Ga in place of one N atom 2.1 Å below the TiN(100) surface
functional: rev-vdW-DF2
remark: run without spin, though it may be magnetic
Δz of Ga from the topmost clean-surface atoms (positive outward): -1.93 angstrom
distance of Ga from the ideal lattice position: 0.21 angstrom
d$_{min}$(Ga–Ti): 2.28 angstrom
net charge on gallium (Bader partitioning): -0.90 e
maximum host-atom displacement: 0.52 angstrom